Calculated properties

Formula, Space group, Functional, Result
Mn2KCl6, I-42m, r2SCAN+U+rVV10, highest magnetic moment on any atom 4.23 Bohr magnetons; saturation magnetisation μ_0M_s 0.47 T; unsigned degree of spin polarisation at EF 100 %; energy gain of the FM state over the most stable alternative spin configuration 48 meV per magnetic atom
aragonite-type EuCO3, -, DFT (r2SCAN), highest magnetic moment on any atom 6.77 Bohr magnetons; saturation magnetisation μ_0M_s 1.28 T; energy gain of the FM state over the most stable alternative spin configuration 3 meV per magnetic atom
Gd2IrIn8, P4/mmm, DFT (r2SCAN), highest magnetic moment on any atom 7.19 Bohr magnetons; saturation magnetisation μ_0M_s 0.00 T; unsigned degree of spin polarisation at EF 0.0 %; energy gain of the FM state over the most stable alternative spin configuration -29 meV per magnetic atom
Cr2NaO3, R-3m, DFT (r2SCAN), highest magnetic moment on any atom 2.88 Bohr magnetons; saturation magnetisation μ_0M_s 0.00 T; unsigned degree of spin polarisation at EF 0.0 %; energy gain of the FM state over the most stable alternative spin configuration -107 meV per magnetic atom